* Ge$_{4}$RuCo$_{4}$Ni in P4/mmm: DFT-PBEsol V/N 11.8 Å3/atom
* Zr8V in I4/mmm, +3% biaxial strain in the (001) plane: DFT (r2SCAN) strain perpendicular to the (001) plane -3.023 %
* Pd3SeS5 in R3, +2% biaxial strain in the (0001) plane, other dimensions held: optB88-vdW calculated VBM–CBM gap 0.00 eV
* NaAgI$_{6}$ in P-1, +1.5% (001) biaxial strain: DFT (r2SCAN) V/N 45.0 Å3/atom
* CaCl4Mn in #10: MGGAC magnetic moment 0.83 μB per atom
* ZrTiVN$_{3}$ in P3m1, +1.6% (0001) biaxial strain: revTPSS electronic DOS in a window of about ±0.2 eV centered on the Fermi energy 0.537 states/eV per atom, strain energy 6.624 meV atom⁻¹, average in-plane stress (tensile positive) 6.765 GPa
* Al2TaC2 in C2/m, C2/m order: DFT-PBEsol electronic DOS in a window of about ±0.4 eV centered on the Fermi energy 0.307 states/eV per atom, Hill-averaged shear modulus G$_{H}$ 83.73 GPa, polycrystalline Young's modulus (Hill) 218.7 GPa, highest Gamma-point phonon wavenumber of the calculated cell 707.1 cm⁻¹, E − E(C2/c ordering) 3.546 meV atom⁻¹, Poisson's ratio from the Hill-averaged bulk and shear moduli 0.306
* Ti2CuAl2 in I4mm, +2% biaxial strain in the (001) plane: EAM (force field) V/N 16.4 Å3/atom